Crystal & Symmetry & Case & Method & Remark & Energy of substitution [eV] \\
\hline
wolframite-type MgWO$_4$ & P2/c & As dopant on a W site, 1 of 8 replaced & SOGGA11 & doubtful: it includes the strain energy of another functional's geometry & 6.3 \\